At the r2SCAN+rVV10 level, a top Zr atom (originally bonded to 6 F; already out on the surface, 6.4 Å from its lattice site) carrying 2 py (py = pyridine) on fluorinated m-ZrO2(-111) with 18.0 F/nm² (restructured surface, 1.33 nm² supercell) (remark: crowded by its periodic images; includes a rearrangement of the surface; the surface has many rebuilt forms, and lower ones may exist; the surface is metastable, as it has a lower form) shows a Bader charge q of the zirconium atom of 2.79 e, a sum of the Bader charges of the ligands of 0.32 e, a distance the Zr atom is displaced outwards of -0.08 angstrom, a length of the shortest bond between Zr and a surface atom of 2.17 angstrom and a number of remaining Zr–surface bonds of 3.